| Formula | System | Functional | Remark | Quadrupole coupling C_Q of ¹⁷O [MHz] |
|---|---|---|---|---|
| InGaZnO4 with an amorphous structure | O atom (bonded to 3 In and 1 Zn; 3.31 Å from the defect) at an O vacancy holding one H (charge +1; as H on metal; the missing O was bonded to 1 In and 2 Ga; nearest metals Ga at 1.9 Å, Ga at 2.1 Å, In at 2.3 Å, Zn at 2.8 Å and Zn at 3.1 Å) | HSE06 on r²SCAN geometries | such values missed their lab check; a learned potential made the glass; includes a lasting rearrangement of the glass | -2.41 |